DFT results

| Formula | System | Theory | Al height change z(91.17 fs) − z(0) [Å] |
|---|---|---|---|
| F/H-terminated AlN(10-10) surface, with one F atop every topmost Al and one H atop every topmost N | recoil ejection of Al from the surface, PKA: Al with 4 Al–N bonds to the surface, depth from topmost atom: 2.45 Å, E_PKA = 23.61 eV, direction: outward normal, cell: 0.93 nm², temperature: 0 K, one trajectory | r²SCAN molecular dynamics | 6.56 |